DFT results

When Ni7CrTa16O48 (C2/m, monoclinic) is calculated with r2SCAN+U, the theoretical density is 8.39 g/cc and the energy above the lowest-energy combination of other phases is 11 meV per atom.

We ran DFT-r2SCAN on boron at an interstitial site (B_i) in Nb2O3 (niobium(III) oxide) (C2/c, monoclinic) and found that its B binding energy (one added atom) is -2.97 eV, its volume change on inserting one B atom is 8.7 Å3 and its change in total magnetization of the cell upon insertion of one B atom is 0.00 μ_B.

We ran DFT-r2SCAN on a (103)-oriented surface of YWN2 (Pnma, orthorhombic) and found that its surface energy γ is 1.9 J/m2.

We ran DFT-r2SCAN on CsSbTeO6 (Imma, orthorhombic) and found that its compression modulus is 131 GPa.

When Nd3WO6(BO3) (P6_3, hexagonal) is calculated with DFT-HSE06 (remark: 4f levels left out), the calculated minimum vertical gap between the valence and conduction bands is 4.99 eV.

We ran DFT-r2SCAN on CaZr3O (Cmcm) and found that its cell volume per atom is 23 Å3/atom.

We ran r2SCAN+rVV10 on KZn(HPO4)(H2PO4)·H2O (P-1, triclinic) and found that its shear elastic modulus is 15 GPa and its Young modulus is 39 GPa.

We ran DFT-r2SCAN on carbon at an interstitial site (C_i) in delta′-niobium nitride and found that its C binding energy (one added atom) is -5.06 eV, its volume change on inserting one C atom is 10.9 Å3 and its change in total magnetization of the cell upon insertion of one C atom is 0.00 μ_B.

We ran the study of adsorption in HSE06 (starting from r2SCAN+rVV10's structures) on a (010)-oriented surface of CsP5 (Pmc2_1, orthorhombic) and found that its HSE06 adsorption energy of CO is -0.08 eV.

We ran DFT-r2SCAN on DyPt2In (P6_3/mmc, hexagonal) and found that its theoretical density is 13.81 g/cc, its energy above the lowest-energy combination of other phases is -25 meV per atom and its DOS at the Fermi level is 0.53 per eV per atom.

When Cs2LiLuCl6 (Fm-3m) is calculated with DFT-r2SCAN, the cell volume per atom is 28 Å3/atom.

We ran r2SCAN+rVV10 on Rb2In7Bi (P4mm) and found that its cell volume per atom is 32 Å3/atom.

We ran DFT-r2SCAN on Li2Ga3SbO8 (R-3m, rhombohedral) and found that its depth of the hole polaron level is 2.10 eV, its self-trapped hole (STH) binding energy is 0.75 eV and its O-centered hole polaron level depth is 2.10 eV.

When MgNiGeO4 (Imma, orthorhombic) is calculated with r2SCAN+U, the theoretical density is 5.21 g/cc and the energy above the lowest-energy combination of other phases is -9 meV per atom.

When Sc5Pt6Cd (Immm, orthorhombic) is calculated with DFT-r2SCAN, the theoretical density is 11.85 g/cc, the energy above the lowest-energy combination of other phases is -1 meV per atom, the atomisation energy per atom is 5.80 eV per atom and the DOS at the Fermi level is 0.47 per eV per atom.

We ran DFT-r2SCAN on ZnIn2As2Se (Imm2, orthorhombic) and found that its shear elastic modulus is 28 GPa and its Young modulus is 73 GPa.